When the etch step (*O)SiF3 + HF(g) → *OH + SiF4(g) (HF breaking the last Si-O back bond; once the site has reacted with 2 HF) on a-SiO2 surface at a coverage of 4.1 F nm⁻² (surface Si with pre-reaction bonds to F of 1.56, 1.57 and 1.57 Å and to O of 1.60 Å, of which the 1.60 Å one breaks, lateral cell area 1.45 nm²) is calculated with rev-vdW-DF2//r2SCAN+rVV10 (remark: r2SCAN+rVV10 missed its lab check on barriers; one patch of a glass that a learned potential made; one site of one small amorphous model; the surface is metastable, as it has a lower form), the activation barrier (from the adsorbed state) is 1.06 eV, the transition-state energy (relative to the separated reactants) is 0.69 eV and the reverse barrier (from the adsorbed products) is 1.01 eV.
We ran HSE06 + one-dimensional multiphonon theory on the point defect Si(Hf) in HfO2 [Pca2_1, #29] (μ_tot(q = +1) = 1 μB, μ_tot(q = 0) = 0 μB) (remark: from an extrapolated curve; such values missed their lab check badly, and real capture can be far faster) and found that its direct multiphonon capture cross-section at 150 K (hole capture at charge 0) is 3.6e-15 cm².
We ran GGA-PBEsol on As migration along the fcc Ir Σ11 (113)[1-10] symmetric tilt GB (remark: the same calculation in r2SCAN missed its lab check; may depend on the cell's width) and found that its activation energy including any defect formation (along [33-2]) is 3.56 eV, its activation energy in the easiest direction minus the bulk's is -0.60 eV and its activation energy in the easiest direction minus the bulk's, plus the segregation energy is -1.43 eV.
When the point defect Mn(i) in α-Al2O3 (orientation-averaged, defect charge +3, spin moment 2 μ_B, concentration 1·10²⁰ cm⁻³, neglecting scattering by free electrons and holes) is calculated with PBEsol (partly with r2SCAN force constants) + T-matrix and Boltzmann transport (remark: the same calculation in r2SCAN missed its lab check on dopants that give free carriers; the defect's scattering is probably a little low; leaves out scattering by the defect's spin or reorientation), the lattice thermal conductivity at 300 K (with only the defect's force-constant change, as if it had no mass) is 27.7 W/(m K).